Computed values

Compound; System; Functional; Remark; Result
O vacancy near the amorphous SiO2/amorphous InGaZnO4 interface (model 2); a-InGaZnO4 side, 5.5 Å from interface 2, local coordination 3 Ga + 1 In; DFT-HSE06; "one site in one model; one charge is only metastable; the glass itself may hold the carrier; not converged with the cell's size; a lower structure may be missing; this method missed its lab check"; "transition level above valence band of amorphous InGaZnO4 (+2/0) 3.26 eV; transition level below conduction band of amorphous InGaZnO4 (+2/0) -0.64 eV; transition level above valence band of amorphous SiO2 (+2/0) 4.01 eV; transition level below conduction band of amorphous SiO2 (+2/0) 3.46 eV"
reaction Cu(CH3N(CH3)CH2CH(CH2)O)* → Cu* + CH3N(CH3)CH2CH(CH2)O* on Al-terminated θ-CuAl2(001); -; RPBE//rev-vdW-DF2; "this method puts whole depositions too far uphill; the surface itself rearranges"; reaction energy (each species adsorbed separately) -0.01 eV
amorphous InGaZnO4; "O atom (bonded to 3 Ga; to 3 Ga and 1 Zn without the defect; 1.96 Å from the defect) at an O vacancy (charge +2; the missing O was bonded to 1 In, 1 Ga and 1 Zn; nearest metals Zn at 2.0 Å, Ga at 2.3 Å, In at 2.5 Å, Ga at 3.1 Å and Ga at 3.3 Å)"; DFT-r2SCAN; "not checked against measurements; a learned potential made the glass; without the cell's charged background, about 0.2 eV higher per unit of positive charge; with the core hole its sign may differ"; "initial-state O 1s binding-energy shift (relative to its element's mean in the defect-free film) 1.48 eV; initial-state O 1s binding-energy shift (relative to the same atom without the defect) 0.87 eV"
gas-phase reaction [Cd(OEt)2]2 → 2 Cd(OEt)2; -; ωB97M-V//PBE0-D3(BJ); not checked against measurements; "dissociation enthalpy at 298 K 161.9 kJ/mol; Gibbs energy of reaction at 298 K and 1 bar 111 kJ/mol; Gibbs energy of reaction at 500 K and 1 bar 73 kJ/mol; Gibbs energy of reaction at 700 K and 1 bar 35 kJ/mol"
C54 titanium disilicide; Nb_Ti; DFT-r2SCAN; not checked against measurements; "lowest principal value of the elastic dipole (positive if it expands the crystal) 1.4 eV; middle principal value of the elastic dipole (positive if it expands the crystal) 1.4 eV; highest principal value of the elastic dipole (positive if it expands the crystal) 2.1 eV"
wurtzite gallium(III) nitride; Ge_Ga, lowest-energy configuration for each charge state; DD-r²SCAN; not checked against measurements; "relaxation volume (charge +1, Fermi level at the valence band top) -0.9 Å³; relaxation volume (charge +1, Fermi level at the conduction band bottom) 5.2 Å³; slope of the formation energy with tensile biaxial strain in the (001) plane (charge +1, Fermi level at the valence band top) -12 meV/%; slope of the formation energy with tensile strain under uniaxial stress along [100] (charge +1, Fermi level at the valence band top) -4 meV/%"
a 2-atom Co cluster on Ag(111); lowest flat-lying form; r²SCAN+rVV10; -; "shortest Co-Co distance within the cluster 2.36 Å; shortest distance to a surface Ag atom 2.55 Å; net Bader charge on the cluster 0.31 e; net Hirshfeld spin moment on the cluster 4.2 μB; adhesion energy against the free cluster frozen in this shape (positive if bound) 3.74 eV"
wurtzite GaN with Sc on 41.7% of the cation sites; (0001) film at 0% biaxial strain, one quasi-random Ga28Sc20N48 cell; r²SCAN+rVV10; not checked against measurements; "static permittivity perpendicular to c (at fixed strain) 10.86; static permittivity along c (at fixed strain) 13.78"
gaseous AlCl2(OiPr); name: dichloro(isopropoxo)aluminium; CCSD(T)//ωB97X-D3(BJ); not checked against measurements; "vertical ionization energy 10.92 eV; adiabatic ionization energy 9.99 eV; adiabatic electron affinity 0.94 eV; anion vertical detachment energy 2.35 eV"
amorphous In-Ga-Zn-O (In:Ga:Zn = 2:1:1); O atom (bonded to 1 In, 2 Ga and 1 Zn at 1.86 to 2.36 Å), undefected host, quenched structure no. 4; r²SCAN with semicore states; "such values missed their lab check; a learned potential made the glass"; quadrupole coupling C_Q of ¹⁷O -2.95 MHz
NiAl (CsCl-type) Σ9[1-10](221) STGB with Cu on Al sites; 1.35 solutes per nm² of boundary; RPBE; "not checked against measurements; a lower structure may exist"; segregation energy from the same sort of site in bulk NiAl (negative if bound) (most stable site) -0.11 eV
wurtzite GaN with 16.7% Lu on the cation sublattice; (0001) film, +1% biaxial strain, one Ga40Lu8N48 SQS; DFT-PBEsol; not checked against measurements; electromechanical coupling kt² 6.6 %